First-principles data

crystal	space group	case	method	remark	result
KAcPH	P4/nmm	-	mBEEF	-	volume 23.1 Å3/atom
monoclinic CsRbK2Au2Bi2	Pm, No. 6	-	DFT (r2SCAN)	doubtful	ε_∞ (isotropic average) 7.556; n_avg (long-wavelength limit, mean over directions) 2.749
tetragonal Ba2Mg2As2O	I4/mmm, No. 139	-	r²SCAN0	-	calculated E_g 1.81 eV
chalcopyrite CuBSe2	I-42d	-	DFT (PBEsol)	-	formation energy per atom -0.13 eV/atom
orthorhombic Hf3Ni2IrCu3Al3	Imm2, No. 44	-	DFT (r2SCAN)	-	density of states N(E) averaged over approximately E_F ± 0.4 eV 0.448 states/eV per atom; largest normal-mode wavenumber at the simulation cell's Brillouin-zone center 312.0 cm⁻¹; mixing energy relative to HfIrCuAl and HfNiCuAl in the F-43m structure 6.331 meV/atom
ZrSSe	Pmn21	on the lattice of TiSSe	rVV10	-	density of states N(E) averaged over approximately E_F ± 0.4 eV 0.180 states/eV per atom
rhombohedral Ti2Pd2GeSi	R3m, No. 160	(0001) in-plane biaxial strain of +1.2%	PET-OMat-S (machine-learned potential)	-	ΔE vs. the undeformed cell 4.138 meV/atom; average in-plane normal stress (+ tensile, − compressive) 3.152 GPa
trigonal CaBe2As2	P-3m1, No. 164	-	WC	-	calculated minimum direct energy gap 1.320 eV
cubic ZnLi3	Pm-3m, No. 221	using the ZnAg3 cell parameters	MS2	-	density of states N(E) averaged over approximately E_F ± 0.2 eV 0.386 states/eV per atom; mean Fermi speed 8.005 10⁵ m/s
orthorhombic RuNi	Pmmn, No. 59	-	DFT (PBEsol)	-	bulk resistivity at room temperature 10.0 uOhm cm
orthorhombic WIr2	Cmcm, No. 63	-	r²SCAN-L	doubtful: it includes the strain energy of another functional's geometry	formation energy per atom -0.27 eV/atom
B5N3PAs	Imm2	at 4 GPa	GW (G0W0@HSE06)	-	calculated E_g 1.55 eV